Calculated properties

We ran r²SCAN on V3SnN3 (R-3c, No. 167) and found that its mass density is 6.53 g/cm3, its E_coh is 5.13 eV/atom and its N(E_F) is 0.476 per eV per atom.
As measured, WMgO4 (wolframite, P2/c) has a band gap of 4.06 eV (direct, optical absorption). When WMgO4 (Imma, No. 74) is calculated with r²SCAN, the calculated E_g^dir is 4.93 eV.
When BaMoO3(SeO3) (P21/c) is calculated with r²SCAN+rVV10, the mass density is 5.18 g/cm3, the formation energy with respect to competing phases is -13 meV atom⁻¹ and the E_coh is 5.26 eV/atom.
When CuBeScTe3 (R3m) is calculated with HSE06, the calculated E_g^dir is 1.60 eV.
We ran evGW0 on ordered Hf0.375Zr0.625SiO4 (C222, No. 21) and found that its calculated VBM–CBM gap is 7.80 eV.
We ran PBE on BaAuIn2 (Cmcm) and found that its ΔE_f is -0.53 eV/atom.
We ran HSE06 on Ba2B2O3F4 (R32, No. 155) and found that its average volume per atom is 13.5 Å3/atom.
We ran PBE on MgDy2Ge2 (P4/mbm, No. 127) (remark: 4f levels left out) and found that its calculated VBM–CBM gap is 0.00 eV.